{"formula": "LiH5TeO6", "sg": "P1", "xc": "r2SCAN+rVV10", "volume [Å³/atom]": 8.0}